First-principles data

| formula | space group | system | functional | remark | result |
|---|---|---|---|---|---|
| amorphous In-Ga-Zn oxide (In:Ga:Zn = 5:1:3) | - | O atom (neighbours Ga at 1.97 Å (which has 6 O), In at 2.10 Å (6 O), In at 2.11 Å (6 O), In at 2.40 Å (5 O)), defect-free, quenched sample 4, 1 eV broadening, energy scale calibrated to ZnO's measured peak | LAK with a full core hole on r2SCAN geometries | not checked against measurements; a learned potential made the glass | peak cross-section of the O K-edge absorption (1st of 2 peaks) 1.09 Mb; peak cross-section of the O K-edge absorption (2nd of 2 peaks) 0.74 Mb |
| the reaction CpH* → (Cp)* + H* on Ru(10-11) | - | - | harmonic transition-state theory on optB88-vdW//rev-vdW-DF2 | the same calculation in rev-vdW-DF2 missed its lab check on barriers | log10 of the forward rate constant in s⁻¹ (200 °C) 10.7; log10 of the forward rate constant in s⁻¹ (300 °C) 11.2; log10 of the forward rate constant in s⁻¹ (400 °C) 11.6; log10 of the backward rate constant in s⁻¹ (300 °C, per site at unit coverages) 4.6; log10 of the reaction probability per collision from the gas (300 °C) 0.0 |
| removal of one fluorine atom from an isolated SiHFBrI molecule to leave SiHBrI | - | - | ωB97M-V//ωB97X-D3(BJ) | not checked against measurements | bond dissociation energy at 0 K 6.43 eV |
| alpha-silicon nitride | P31c | Mg_Si defect, on the 6c site with 4 N neighbours at a mean 1.73 Å | DD-RSH-CAM | - | distance from the Mg atom to its nearest neighbour, N (charge 0) 1.90 Å; displacement of the Mg atom from the lattice site (charge 0) 0.05 Å; distance from the Mg atom to its nearest neighbour, N (charge -1) 1.90 Å; displacement of the Mg atom from the lattice site (charge -1) 0.08 Å; distance from the Mg atom to its nearest neighbour, N (charge -2) 1.92 Å; displacement of the Mg atom from the lattice site (charge -2) 0.04 Å |
| gas-phase dissociation CoCp(PH3)⁺ → CoCp + PH3⁺ | - | - | ωB97M-V//ωB97X-D3(BJ) | not checked against measurements | dissociation energy at 0 K 4.96 eV |
| c-silicon | - | nearest-neighbor Sn_Si–N_Si pair, in its lowest form at each charge | HSE06 | - | relaxation volume (charge +1, Fermi level at the valence band top) -13.8 Å³; relaxation volume (charge +1, Fermi level at the conduction band bottom) -16.6 Å³; slope of the formation energy with tensile biaxial strain in the (001) plane (charge +1, Fermi level at the valence band top) 106 meV/%; slope of the formation energy with tensile strain under uniaxial stress along [110] (charge +1, Fermi level at the valence band top, minimum over orientations) 40 meV/%; slope of the formation energy with tensile strain under uniaxial stress along [110] (charge +1, Fermi level at the valence band top, maximum over orientations) 59 meV/% |
| low-cristobalite SiO2 (101) facet terminated by single silanols at 4.9/nm² | - | O atom (in a molecule with no bond to the surface; bonded to C; accepting 2 H bonds from O) of intact adsorbed acetylacetone (enol), coverage 0.61 per nm² | r2SCAN ΔSCF on r2SCAN+rVV10 geometries | not checked against measurements | core-level O 1s binding-energy shift (relative to O bonded to C in gaseous Hacac) 0.62 eV; initial-state part of the O 1s shift (relative to O bonded to C in gaseous Hacac) 1.35 eV; final-state (screening) part of the O 1s shift (relative to O bonded to C in gaseous Hacac) -0.73 eV |
| InGaZnO4 in a low-density amorphous state at 4.75 g/cm³ | - | O atom (neighbours Zn at 1.89 Å (which has 4 O), Zn at 2.01 Å (4 O), In at 2.07 Å (5 O)), defect-free, quenched sample 7 | r2SCAN ΔSCF | not checked against measurements; a learned potential made the glass | core-level O 1s binding-energy shift (relative to its element's mean in the defect-free film) -0.59 eV |
| aluminum adlayer on RuAl(110) with mixed Al/Ru termination | - | 1.01 nm² cell | rev-vdW-DF2 | at best metastable in rev-vdW-DF2 | work function (13.8 per nm²) 4.53 eV |
| zinc blende indium arsenide | F-43m | Te_As defect, charge +1, no free-carrier scattering | r2SCAN + T-matrix and Boltzmann transport | this method missed its lab check on dopants that give free carriers; the defect's scattering is probably a little low; the host's gap nearly or wholly closes in this functional | lattice thermal conductivity at 300 K (1e17 defects/cm³) 24.2 W/(m K); lattice thermal conductivity at 300 K (1e18 defects/cm³) 24.0 W/(m K); lattice thermal conductivity at 300 K (1e19 defects/cm³) 22.9 W/(m K); lattice thermal conductivity at 300 K (1e20 defects/cm³) 17.5 W/(m K); lattice thermal conductivity at 300 K (1e21 defects/cm³) 9.29 W/(m K) |
| the reaction CH2CHO* → CH2CO* + H* on Ir(111) | - | - | r2SCAN+rVV10//rev-vdW-DF2 | not checked against measurements | reaction energy (each species adsorbed separately) -0.45 eV |
| Cu(111) (bare) versus SiOCH, represented by methylated amorphous SiO2 with 2.8 Si–CH3 and 1.4 OH per nm² | - | initial uptake of bis(ethylcyclopentadienyl)ruthenium after the inhibitor trichloro(propyl)silane (100 Pa; a layer with a one-molecule gap in each cell wherever it stays), precursor at 10 Pa | transition-state theory on r2SCAN+rVV10 (no better than guessing on published processes) | this method missed its lab check on sticking probabilities; first steps on ideal surfaces, not a film's selectivity; one patch of a glass that a learned potential made; the limits are for a further step that takes 1 s or no time; the slab may have a lower form; this approach missed its lab check on selectivity; uptake on Cu(111) may be too high; uptake on SiOCH may be too high | lower limit of log10 of the uptake rate on Cu(111) over that on SiOCH (150 °C) 15.5; upper limit of log10 of the uptake rate on Cu(111) over that on SiOCH (150 °C) 19.4 |
| a-Al2O3 | - | reaction Al-O + HBr → Al-Br + H-O of one molecule with one Al-O bond, at one 1.77 Å bond picked for a low transition state, with the attacked Al bonded to 4 O, and the leaving O to 3 Al at angles of 91° and 138° to the bond | r2SCAN on r2SCAN+rVV10 geometries | the same calculation in r2SCAN+rVV10 missed its lab check on reaction energies; a learned potential made the glass; other bonds change too; the search is unsure in glasses with a metal; the molecule falls apart with no barrier; the attacked bond doesn't fully break | reaction energy (from the free gas and the empty glass, negative if favourable) 0.59 eV |
| amorphous InGaO_x (In/Ga = 1/5) | - | Ga atom (neighbours O at 1.85, 1.86, 1.87 and 1.88 Å; nearest metal Ga at 2.73 Å; 3.91 Å from the defect) at an O vacancy (charge +1; the missing O was bonded to 1 In and 2 Ga; nearest metals Ga at 1.5 Å, Ga at 2.5 Å, In at 2.6 Å, In at 3.4 Å and Ga at 3.6 Å) | r2SCAN | not checked against measurements; a learned potential made the glass; this method's Ga and In couplings were 30 to 70% too small in two measured radicals; the isotropic part lacks core polarization; this form is never the stable one in HSE06 | isotropic ⁶⁹Ga hyperfine coupling 109 MHz; principal ⁶⁹Ga hyperfine value (smallest in size) 105 MHz; principal ⁶⁹Ga hyperfine value (middle in size) 106 MHz; principal ⁶⁹Ga hyperfine value (largest in size) 115 MHz |
| B2 RhGa | Pm-3m | r2SCAN structure | r2SCAN with spin–orbit coupling + Boltzmann transport with a constant relaxation time | the same calculation in r2SCAN missed its lab check on Hall coefficients for a constant mean free path; the mean Hall coefficient's sign depends on the scattering that is assumed | ordinary weak-field Hall coefficient at 295 K (negative if electron-like) 0.658 ×10⁻¹⁰ m³/C |
| O-site F dopant in amorphous InGaZnO (In/Ga/Zn = 2/2/1) | - | mean over sites, Fermi level at the conduction band minimum, against ½F2 and ½O2 | HSE06 | a learned potential made the glass; not checked against measurements; some sites trap no further electrons | formation energy (charge +1) -0.96 eV |
| amorphous InZnO_x (In/Zn = 2/1) | - | In atom (neighbours O at 2.08, 2.09, 2.14, 2.18 and 2.19 Å; nearest metal Zn at 3.07 Å; 4.25 Å from the defect) at interstitial H (charge 0; as H on metal; nearest metals Zn at 1.7 Å, In at 2.3 Å, Zn at 2.4 Å, Zn at 2.6 Å and In at 3.2 Å) | LAK on r2SCAN geometries | a learned potential made the glass; the structure isn't a minimum in HSE06; this form is never the stable one in HSE06 | net s spin on the atom (in its PAW sphere) -0.002 electrons; net p spin on the atom (in its PAW sphere) -0.001 electrons; net d spin on the atom (in its PAW sphere) 0.001 electrons |
| rhodium silicide | Pnma | freestanding [001]-oriented nanowire, 0.62 nm in diameter,, 14 atoms per repeat, as Rh7Si7, 300 K, current along the wire | PBEsol + non-self-consistent spin-orbit coupling on rescaled r2SCAN geometries | not checked against measurements | ballistic conductance (Fermi level shifted by -0.2 eV) 0.614 G₀; ballistic conductance (Fermi level shifted by -0.1 eV) 1.03 G₀; ballistic conductance (Fermi level shifted by +0.1 eV) 1.34 G₀; ballistic conductance (Fermi level shifted by +0.2 eV) 1.30 G₀ |
| formation of SiH3SiH2SiH2* and HI* from Si3H8* and I* on the silicon-terminated TiSi(210) surface (indexed with b < c < a) | - | - | rev-vdW-DF2 | - | Si-H distance in the transition state (breaking bond) 2.34 Å; H-I distance in the transition state (forming bond) 1.73 Å; magnitude of the transition state's imaginary frequency (rigid slab) 140 cm-1; net Bader charge on the adsorbate in the transition state -0.97 e; zero-point correction to the forward barrier -0.11 eV |
| gas-phase dissociation IrMeF2 → IrF2 + CH3 | - | - | r2SCAN-D4//ωB97X-D3(BJ) | not checked against measurements | bond dissociation energy at 0 K 2.79 eV |
| the reaction cyclo[CH2CH2CH2CHCHCH]* → chd* + H* on Si-terminated C49-TiSi2(021) (axes a < c < b) | - | chd: 1,3-cyclohexadiene | rev-vdW-DF2 | - | C-H distance in the transition state (breaking bond) 1.71 Å; magnitude of the transition state's imaginary frequency (rigid slab) 666 cm-1; net Bader charge on the adsorbate in the transition state -0.99 e; zero-point correction to the forward barrier -0.17 eV |
| amorphous HfO2 surface with an OH density of 6.7 nm⁻² | - | reaction O-H* + HfCl4 → O-HfCl3* + HCl at a full inhibitor layer of aniline (bound by aniline + OH* → C6H6N* + H2O; 4.2 per nm²), less one molecule per cell,, 1.19 nm² cell, gas at 10 Pa | transition-state theory on rev-vdW-DF2//r2SCAN+rVV10 | not checked against measurements; from a constrained structure, not a true saddle; one patch of a glass that a learned potential made; the top may be a constrained point on the way into the layer; with estimated vibrations | Arrhenius activation energy of the reaction from the adsorbed state (250 °C) 0.39 eV; log10 of the rate constant of the reaction from the adsorbed state in s⁻¹ (250 °C) 9.7; log10 of the reaction probability per collision (250 °C) -4.4 |
| wurtzite aluminum nitride | - | ruthenium interstitial migration, path: the lowest for long-range travel within one plane, charge +2 | PBEsol | a rival form or path lies close; not checked against measurements | migration volume (positive if pressure raises the barrier) 6.4 Å³; slope of the migration barrier with tensile biaxial strain in the (001) plane 45 meV/%; slope of the migration barrier with tensile strain under uniaxial stress along [100] (minimum over orientations) -53 meV/%; slope of the migration barrier with tensile strain under uniaxial stress along [100] (maximum over orientations) 57 meV/% |
| the reaction C2H2* → 2 CH* on Rh(111) precovered with 3.0 CHC per nm² | - | 1.01 nm² cell | harmonic transition-state theory on RPBE//rev-vdW-DF2 | any barrier to entering the layer is left out | log10 of the reaction probability per collision from the gas (300 °C, if the layer doesn't block it) 0.0 |